DFT results

LaNiGe2Sn (space group I4mm, no. 107) (on the lattice of LaPtGe2Sn) was studied in r2SCAN, where its mean nearest-neighbour distance equals 2.638 Å and its mean bond length between the Ni site and its 5 nearest neighbours equals 2.486 Å.

SnBaNaK (space group F-43m, no. 216) was studied in B1WC, where its calculated electronic band gap equals 1.36 eV.

Within r2SCAN, AlInSi2O7 (space group C2) is found to have a maximum zone-centre vibrational frequency of the computational cell of 1093 1/cm and a mixing energy relative to In2Si2O7 and Al2Si2O7 in the C2/m structure of -7.619 meV atom⁻¹.

Ga2I3Br (space group C2) was studied in PET-OMat-S+D3(BJ) (machine-learned potential), where its ΔHf equals -0.78 eV atom⁻¹.

BiZn4CsAs2 (space group P4/mmm, no. 123) (+2% uniaxial strain along [001], other dimensions held) was studied in HSE06, where its E_strained − E_unstrained equals 1.373 meV atom⁻¹ and its axial stress under uniaxial loading (tensile positive) equals 0.847 GPa.

Within r2SCAN, Hf2PbC (space group P63/mmc) (+0.75% biaxial strain in the (0001) plane) (remark: without LO-TO splitting) is found to have a highest-frequency Γ mode without LO–TO splitting of 574 1/cm.

ZnRbAs (space group P-6m2, no. 187) was studied in MACE-MPA-0 (machine-learned potential), where its mean atomic volume equals 29.9 Å³/atom.

kesterite ZnAg2SiS4 was studied in SevenNet-0 (machine-learned potential), where its bulk modulus B equals 55 GPa.

Pb2Cs2BrCl5 (space group Cm, no. 8) was studied in PBEsol, where its directional harmonic mean hole mass ⟨1/mh*⟩⁻¹ equals 0.815 m_e, its GH equals 7.46 GPa, its Hill-averaged Young's modulus equals 19.82 GPa, its maximum zone-centre vibrational frequency of the computational cell equals 223.9 1/cm, its mixing energy relative to CsPbBr3 and CsPbCl3 in the Cmcm structure equals 0.194 meV atom⁻¹ and its ν (Hill average) equals 0.329.

Within r2SCAN+D4, Al3PO7 (space group R3m, no. 160) is found to have a low-frequency dielectric constant of 7.0.

Within r2SCAN, Cs2MgIBr3 (space group Immm) is found to have a directional harmonic mean hole mass ⟨1/mh*⟩⁻¹ of 1.092 m_e, a maximum zone-centre vibrational frequency of the computational cell of 209.3 1/cm and a mixing energy relative to Cs2MgBr4 and Cs2MgI4 in the I4/mmm structure of 30.41 meV atom⁻¹.

Within r2SCAN, HgTi (space group Pmma, no. 51) (on the lattice of TiAu) (remark: without LO-TO splitting) is found to have a highest-frequency Γ mode without LO–TO splitting of 270 1/cm.

AlAgZr2 (space group I4/mmm, no. 139) (on the lattice of Zr2ZnAl) was studied in rev-vdW-DF2, where its density of states within about 0.2 eV of the Fermi energy equals 0.846 states/eV per atom and its ⟨vF⟩ equals 4.064 10⁵ m/s.

Within PBEsol, Zr2Lu3Sc (space group P-62m, no. 189) is found to have a density of states within about 0.2 eV of the Fermi energy of 1.464 states/eV per atom, a GH of 39.51 GPa, a Hill-averaged Young's modulus of 98.85 GPa, a C11 of 121.1 GPa, a C12 of 35.82 GPa and a C13 of 38.78 GPa.

InGaZnO4 (space group R3m) was studied in PBEsol, where its frequency of the lowest Γ-point optical mode (negative values denote imaginary frequencies) equals 86.69 1/cm, its mean phonon thermal conductivity κph at a temperature of 300 K equals 20.73 W/m-K, its κph(300 K) perpendicular to the c axis equals 22.89 W/m-K, its lattice contribution to the c-axis thermal conductivity at 300 K equals 16.41 W/m-K and its isotopically pure lattice thermal conductivity κ_pure at 300 K, averaged over x, y and z equals 21.14 W/m-K.

Within HSE06, Sn4GeSeTe4 (space group R3m, no. 160) is found to have a calculated smallest valence-to-conduction band gap at the same k-point of 0.557 eV.

Within PBE0+SOC, ZnGeO3 (space group Amm2, no. 38) (remark: without LO-TO splitting) is found to have a highest-frequency Γ mode without LO–TO splitting of 864 1/cm.

Within r2SCAN+D3(BJ), P (space group P2/m, no. 10) (-0.5% uniaxial strain along [010]) is found to have an E_strained − E_unstrained of 0.292 meV atom⁻¹ and an axial stress under uniaxial loading (tensile positive) of -0.932 GPa.

InGa3PSb3 (space group P3m1) (-1% uniaxial strain along [0001]) was studied in PBEsol, where its E_strained − E_unstrained equals 0.995 meV atom⁻¹ and its axial stress under uniaxial loading (tensile positive) equals -1.083 GPa.

In4SbP3 (space group Cm, no. 8) was studied in PET-MAD-S 1.6 (machine-learned potential), where its GH equals 27.51 GPa, its Hill-averaged Young's modulus equals 71.26 GPa, its maximum zone-centre vibrational frequency of the computational cell equals 308.4 1/cm, its mixing energy relative to InSb and InP in the P63mc structure equals 46.95 meV atom⁻¹, its ν (Hill average) equals 0.295 and its Vickers hardness predicted by an empirical model equals 4.155 GPa.

Within r2SCAN, Mg2Be2Se3S (space group Cm, no. 8) is found to have a mean atomic volume of 20.6 Å³/atom.

Within PBEsol, CuBa2O2F2 (space group I4/mmm, no. 139) is found to have a density of states within about 0.2 eV of the Fermi energy of 0.105 states/eV per atom, a GH of 38.48 GPa, a Hill-averaged Young's modulus of 100.9 GPa, a C11 of 169.2 GPa, a C12 of 69.35 GPa and a C13 of 48.96 GPa.

Al3GaIn2P6 (space group P3m1, no. 156) was studied in PBEsol (remark: without LO-TO splitting), where its highest-frequency Γ mode without LO–TO splitting equals 451 1/cm.

Hf4InN4 (space group I4/m, no. 87) was studied in PBEsol (remark: without LO-TO splitting), where its highest-frequency Γ mode without LO–TO splitting equals 553 1/cm.